* clean (1̄11)-oriented slab of monoclinic HfO₂, etch step *Hf + *OH + HBr(g) → *Hf-Br + H2O(g) (HBr turning OH into H2O; once the site has reacted with 1 HBr), 1.31 nm^2 surface supercell: transition-state theory on rev-vdW-DF2//r²SCAN+rVV10 (remark: not checked against measurements; the products lie above the transition state) log10 of the gas-surface reaction rate per open site in s⁻¹ at 1 Torr and 600 °C, gas phase as the initial state 4.0, lg(k/s⁻¹) at 25 °C, reactant already adsorbed 10.5, lg(k/s⁻¹) at 250 °C, reactant already adsorbed 11.3, lg(k/s⁻¹) at 600 °C, reactant already adsorbed 11.7
* bare monoclinic WO3(001), etch step NF3(g) → 2 F (each on 1 W) + NF (on 1 O) (NF3 breaking its N-F bond), 1.08 nm² cell: transition-state theory on r²SCAN+rVV10 (remark: not checked against measurements) log10 of the gas-surface reaction rate per open site in s⁻¹ at 1 Torr and 25 °C, gas phase as the initial state -4.1, log10 of the gas-surface reaction rate per open site in s⁻¹ at 1 Torr and 250 °C, gas phase as the initial state -1.8, log10 of the gas-surface reaction rate per open site in s⁻¹ at 1 Torr and 600 °C, gas phase as the initial state -0.4, lg(k/s⁻¹) at 25 °C, reactant already adsorbed -0.3, lg(k/s⁻¹) at 250 °C, reactant already adsorbed 5.1, lg(k/s⁻¹) at 600 °C, reactant already adsorbed 8.0